First-principles data

## methylated amorphous SiO2 (a model of SiOCH), with 2.8 Si-CH3 and 1.4 OH per nm², reaction C3H9Si* + H2O → C3H10OSi + H* at a full inhibitor layer of (dimethylamino)trimethylsilane (bound by SiMe3(NMe2) + H* → SiC3H9* + C2H7N; 0.7 per nm²), 1.45 nm² cell
r2SCAN+rVV10 results
remark: this method missed its lab check on layers' densities and losses; one patch of a glass that a learned potential made; the slab may have a lower form
ΔE‡ (from the adsorbed state): 1.44 eV
transition-state energy relative to the separated reactants: 1.09 eV
reaction energy to the adsorbed products, relative to the separated reactants: -0.43 eV
ΔE, separated reactants → separated products: 0.47 eV
energy of desorption of the volatile product: 0.90 eV

## otherwise clean 2×2 adatom reconstruction of Si(111), reaction Cl* + H* → HCl(g) (recombinative desorption) at an adatom and the nearest rest atom (Si-Cl and Ge-H), surface supercell of 1.54 nm²
HSE06-D3(BJ)//r2SCAN+rVV10 results
remark: r2SCAN+rVV10 missed its lab check on barriers
energy barrier: 2.07 eV
reverse barrier from the adsorbed products: 0.14 eV
effective energy barrier including the desorption step (largest climb from any state to any later state): 2.30 eV